1. α-quartz GeO2: r2SCAN (remark: doubtful: it includes the strain energy of another functional's geometry) relative energy vs. the P41212 polymorph -13.78 meV/atom
2. MgPbSe2 (space group #156): GLLB-SC hole eff. mass (directional harmonic avg.) 0.568 m_e